1. Al(111) (clean surface), N atom (in C2H6N; bonded to 2 C, and to Al of the surface) of reacted Sn(NMe2)4 (split into C6H18N3Sn (on Al) and C2H6N (on Al)), adsorption density 0.91 nm⁻²: RPBE ΔSCF on r2SCAN+rVV10 geometries (remark: its lab check passed, but had no case like this; other products may be lower) N 1s BE (vs. EF, one-point calibration to experiment) 397.55 eV
2. F-terminated m-HfO2(-111) (18.3 F nm⁻²), N atom (bonded to 3 C, and to Hf of the surface) of intact adsorbed NMe3, adsorption density 0.76 nm⁻²: HSE06 ΔSCF on r2SCAN+rVV10 geometries (remark: its lab check passed, but had no case like this; the surface is metastable, as it has a lower form; a bond of the surface opens) N 1s core ionization energy (relative to the vacuum level of the surface with no adsorbate, calibrated using one experimental peak) 406.80 eV
3. bare Ge(100), with buckled dimers (p(2×2)), N atom (in C6H18N3Zr; bonded to 2 C and Zr; one of 2 alike) of the adsorbed product of the step Zr(NMe2)4 → Zr(NMe2)3* + NMe2*, coverage 0.78 per nm²: HSE06 ΔSCF on r2SCAN+rVV10 geometries (remark: its lab check passed, but had no case like this; the product may have lower forms) N 1s core ionization energy (relative to the vacuum level of the surface with no adsorbate, calibrated using one experimental peak) 403.11 eV
4. bare (0001) β-Si3N4, surface N atom (bonded to 2 Si, and to Si of the adsorbate; 0.1 Å below the adsorbate-free surface's top heavy atom) beside reacted SiMe2(NMe2)2 (split into C6H17N2Si (on N and Si) and H (on N)), adsorption density 0.67 nm⁻²: PBEsol ΔSCF on r2SCAN+rVV10 geometries (remark: its lab check passed, but had no case like this; the surface is metastable, as it has a lower form; other products may be lower) N 1s core ionization energy (relative to the vacuum level of the surface with no adsorbate, calibrated using one experimental peak) 403.31 eV, N 1s binding energy shift relative to the substrate peak 0.50 eV
5. OH/H-terminated GaN(10-10) (one OH on each top-layer Ga, one H on each top-layer N), N atom (in C8H25HfN4; bonded to 2 C and Hf; one of 3 alike) of reacted Hf(NMe2)4 (split into C6H18HfN3 (on O) and C2H7N (with H from the slab, with no bond to the surface)), adsorption density 1.01 nm⁻²: HSE06 ΔSCF on r2SCAN+rVV10 geometries (remark: its lab check passed, but had no case like this; other products may be lower) N 1s core ionization energy (relative to the vacuum level of the surface with no adsorbate, calibrated using one experimental peak) 401.64 eV, N 1s binding energy shift relative to the substrate peak -0.69 eV
6. orthorhombic Hf0.5Zr0.5O2 between TiN(111) electrodes, N atom (bonded to 6 Ti at 2.06 to 2.13 Å; 3.0 Å from the defect's centre; 1.2 Å into the electrode from the electrode's outer plane that the polarization points towards) at O on N's site (1.2 Å into the electrode from the electrode's outer plane that the polarization points towards) in a stack: r2SCAN ΔSCF (remark: atoms' shifts narrowly missed their lab check; one small model of the interface; the stack's own moments are left out) Fermi-level-referenced N 1s binding energy (calibrated with one measured line) 397.62 eV, N 1s BE shift vs. the mean BE inside the defect-free electrode 0.55 eV
7. bare AlN (10-10) substrate, N atom (in C2H6N; bonded to 2 C, and to 2 Al of the surface) of reacted Ta(NMe2)5 (split into C8H24N4Ta (on Al and N) and C2H6N (on Al)), adsorption density 0.59 nm⁻²: PBEsol ΔSCF on r2SCAN+rVV10 geometries (remark: its lab check passed, but had no case like this; other products may be lower) N 1s core ionization energy (relative to the vacuum level of the surface with no adsorbate, calibrated using one experimental peak) 403.24 eV, N 1s binding energy shift relative to the substrate peak 1.89 eV
8. bare TiN(100), surface N atom (bonded to 5 Ti, and to Si of the adsorbate; 0.1 Å above the adsorbate-free surface's top heavy atom) beside the adsorbed product of the step SiH3(NSi2H6) → SiH3* + NSi2H6*, coverage 0.86 per nm²: PBEsol ΔSCF on r2SCAN+rVV10 geometries (remark: its lab check passed, but had no case like this; the program warned about the relaxation's electronic state; the product may have lower forms) N 1s BE (vs. EF, one-point calibration to experiment) 397.80 eV, N 1s binding energy shift relative to the substrate peak 0.37 eV
9. Ru(0001) (clean surface), N atom (bonded to 2 C and Hf, and to Ru of the surface; one of 3 alike) of intact adsorbed Hf(NEt2)4, adsorption density 0.63 nm⁻²: RPBE ΔSCF on r2SCAN+rVV10 geometries (remark: its lab check passed, but had no case like this) N 1s BE (vs. EF, one-point calibration to experiment) 398.53 eV
10. amorphous Al2O3 between TaN(001) electrodes with 4.8 more O per nm², N atom (bonded to 4 Ta at 2.06 to 2.38 Å and 1 La at 2.48 Å; bonded to the added La; in the electrode's outer plane) at La on Ta's site (0.8 Å outside the electrode's outer plane) in a stack: PBEsol ΔSCF on r2SCAN geometries (remark: atoms' shifts narrowly missed their lab check; one small model of the interface; the stack has a lower, rebuilt form; includes a wider rearrangement of the stack; atoms move off their sites) Fermi-level-referenced N 1s binding energy (calibrated with one measured line) 397.24 eV, N 1s BE shift vs. the mean BE inside the defect-free electrode -1.19 eV, initial-state contribution to the N 1s core-level shift relative to the mean line position inside the electrode without the defect -1.23 eV, contribution of final-state effects to the nitrogen 1s XPS shift from the mean peak position inside the electrode of the defect-free system 0.04 eV
11. hydroxylated wurtzite ZnO(0001), with 5.6 bridging OH per nm², N atom (in C2H7InNO; bonded to 2 C and In, and to Zn of the surface) of the adsorbed product of the step O-In(NMe2)2* + H2O → O-In(NMe2)(OH)* + HNMe2 (earlier: In(NMe2)3 monomer binds at O-H and loses NMe2 as HNMe2), coverage 0.92 per nm²: r2SCAN ΔSCF on r2SCAN+rVV10 geometries (remark: its lab check passed, but had no case like this; the slab has an unscreened polarization field; the slab's own field lowers the top's lines by roughly 0.2 eV against the substrate's; the product may have lower forms) N 1s core ionization energy (relative to the vacuum level of the surface with no adsorbate, calibrated using one experimental peak) 401.60 eV
12. F/Si(100)-(2×1) (1 ML, one F per dimer atom), N atom (bonded to 2 C and Zr, and to Si of the surface) of intact adsorbed Zr(NMe2)4, adsorption density 0.85 nm⁻²: PBEsol ΔSCF on r2SCAN+rVV10 geometries (remark: its lab check passed, but had no case like this; at best metastable, as a reacted form is lower) N 1s core ionization energy (relative to the vacuum level of the surface with no adsorbate, calibrated using one experimental peak) 405.06 eV
13. bare (001) surface of C54-TiSi2, N atom (bonded to H, C and Si, and to Si of the surface) of intact adsorbed SiH2(NHtBu)2, adsorption density 0.64 nm⁻²: r2SCAN ΔSCF on r2SCAN+rVV10 geometries (remark: its lab check passed, but had no case like this; the thin slab distorts; the surface is metastable, as it has a lower form; at best metastable, as a reacted form is lower) N 1s BE (vs. EF, one-point calibration to experiment) 399.14 eV
14. dehydrated amorphous SiO2 with strained, exposed Si sites and 1.4 free OH/nm², N atom (bonded to 2 C and Zr; one of 2 alike) of intact adsorbed Zr(NMe2)4, adsorption density 0.69 nm⁻²: PBEsol ΔSCF on r2SCAN+rVV10 geometries (remark: its lab check passed, but had no case like this; one small patch, and a learned potential made the glass; the surface is metastable, as it has a lower form) N 1s core ionization energy (relative to the vacuum level of the surface with no adsorbate, calibrated using one experimental peak) 404.49 eV
15. Si0.5Ge0.5(100)-(2×1):Cl with one Cl per dimer atom, N atom (in C6H16NSi; bonded to 2 C and Si) of reacted SiH3(NiPr2) (split into C6H16ClNSi (with Cl from the slab, with no bond to the surface) and H (on Ge)), adsorption density 0.82 nm⁻²: r2SCAN ΔSCF on r2SCAN+rVV10 geometries (remark: its lab check passed, but had no case like this; one random arrangement of the alloy; other products may be lower) N 1s core ionization energy (relative to the vacuum level of the surface with no adsorbate, calibrated using one experimental peak) 403.28 eV
16. hydroxyl-covered hexagonal La2O3(0001) bearing 10.0 OH groups per square nanometer, N atom (in C4H13N2OZr; bonded to 2 C and Zr; accepting an H bond from O; one of 2 alike) of the adsorbed product of the step O-Zr(NMe2)3* + H2O → O-Zr(NMe2)2(OH)* + HNMe2 (earlier: Zr(NMe2)4 binds at O-H and loses NMe2 as HNMe2), adsorption density 0.83 nm⁻²: PBEsol ΔSCF on r2SCAN+rVV10 geometries (remark: its lab check passed, but had no case like this; one of several forms of this termination; the surface is metastable, as it has a lower form; the product may have lower forms; a little less sure, as it converged slowly) N 1s core ionization energy (relative to the vacuum level of the surface with no adsorbate, calibrated using one experimental peak) 401.03 eV
17. Ir(111), with a quarter layer of O in fcc hollows (2×2), N atom (in C4H12N2Si; bonded to 2 C and Si) of reacted SiH2(NMe2)2 (split into C4H12N2Si (on Ir and O), H (on O) and H (on Ir)), coverage 0.98 per nm²: PBEsol ΔSCF on r2SCAN+rVV10 geometries (remark: its lab check passed, but had no case like this; other products may be lower) N 1s BE (vs. EF, one-point calibration to experiment) 398.40 eV
18. amorphous HfO2 between TaN(001) electrodes with 4.8 more O per nm², N atom (bonded to 6 Ta at 2.17 to 2.30 Å; 3.1 Å from the defect's centre; 2.2 Å into the electrode from the electrode's other outer plane) at an N vacancy (4.4 Å into the electrode from the electrode's outer plane) in a stack: PBEsol ΔSCF on r2SCAN geometries (remark: atoms' shifts narrowly missed their lab check; one small model of the interface; the stack has a lower, rebuilt form) Fermi-level-referenced N 1s binding energy (calibrated with one measured line) 398.36 eV, N 1s BE shift vs. the mean BE inside the defect-free electrode 0.06 eV, initial-state contribution to the N 1s core-level shift relative to the mean line position inside the electrode without the defect 0.04 eV, contribution of final-state effects to the nitrogen 1s XPS shift from the mean peak position inside the electrode of the defect-free system 0.02 eV
19. Ge(001)–Al2O3 interface, added N atom (bonded to 3 Ge at 1.89 to 2.00 Å; 1.1 Å into the Ge from the interface) at a Ge dangling bond (backed by three Ge) with N in place of the Ge (charge -1; spin moment 1 μB; 1.1 Å into the Ge from the interface) in a stack: HSE06 ΔSCF (remark: atoms' shifts narrowly missed their lab check; one small model of the interface; the mean of any spin-split line) N 1s BE (vs. Ge VBM, calibrated to one measured peak) 396.34 eV
20. amorphous Al2O3/amorphous In3GaZn2O8 heterostructure, added N atom (bonded to 1 O at 1.54 Å, 1 Al at 1.89 Å, 1 Ga at 2.04 Å and 1 In at 2.25 Å; 0.1 Å into the amorphous In3GaZn2O8 from the interface) at an O vacancy with added N (charge +1; 0.1 Å into the amorphous In3GaZn2O8 from the interface) in a stack: r2SCAN ΔSCF on HSE06 geometries (remark: atoms' shifts narrowly missed their lab check; one small model of the interface; a final state kept from drawing electrons into an empty level) N 1s core-level binding energy referenced to the a-In3GaZn2O8 VBM (calibrated against one experimental line) 397.76 eV
21. θ-TaN(0001), with a full layer of NH in the places of the next N, N atom (in Cl3H2NTa; bonded to 2 H and Ta; accepting an H bond from N) of the adsorbed product of the step N-TaCl4* + NH2 → N-TaCl3(NH2)* + Cl (earlier: TaCl5 binds at N-H and loses Cl as HCl), adsorption density 1.12 nm⁻²: r2SCAN ΔSCF on r2SCAN+rVV10 geometries (remark: its lab check passed, but had no case like this; an idealized termination; the slab is probably too thin, so it may be 0.4 eV off; the product may have lower forms) N 1s BE (vs. EF, one-point calibration to experiment) 397.92 eV, N 1s binding energy shift relative to the substrate peak 0.02 eV, N 1s core-level shift excluding final-state screening, relative to the same line of the substrate -1.24 eV, final-state relaxation term in BE(N 1s) − BE(substrate N 1s) 1.26 eV
22. bare GaAs (110) substrate, N atom (in C6H18N3Ti; bonded to 2 C and Ti; one of 2 alike) of the adsorbed product of the step Ti(NMe2)4 → Ti(NMe2)3* + NMe2*, adsorption density 0.74 nm⁻²: HSE06 ΔSCF on r2SCAN+rVV10 geometries (remark: its lab check passed, but had no case like this; the product may have lower forms; less sure, as electrons probably drifted into a level that the hole pulls down) N 1s core ionization energy (relative to the vacuum level of the surface with no adsorbate, calibrated using one experimental peak) 403.52 eV
23. hydroxylated β-Ga2O3(010) (5.8 terminal OH/nm², 5.8 bridging OH/nm²), N atom (in C9H17N2Zr; bonded to 2 C and Zr, and to Ga of the surface) of the adsorbed product of the step O-H* + ZrCp(NMe2)3 → O-Zr(C5H5)(NMe2)2* + HNMe2, adsorption density 0.73 nm⁻²: r2SCAN ΔSCF on r2SCAN+rVV10 geometries (remark: its lab check passed, but had no case like this; the product may have lower forms) N 1s core ionization energy (relative to the vacuum level of the surface with no adsorbate, calibrated using one experimental peak) 402.86 eV
24. Mo(110)-(2×1) with 0.5 ML of O in threefold hollow sites, N atom (bonded to 2 C and Ti, and to Mo of the surface; one of 2 alike) of intact adsorbed Ti(NMe2)4, adsorption density 0.89 nm⁻²: RPBE ΔSCF on r2SCAN+rVV10 geometries (remark: its lab check passed, but had no case like this; at best metastable, as a reacted form is lower) N 1s BE (vs. EF, one-point calibration to experiment) 397.86 eV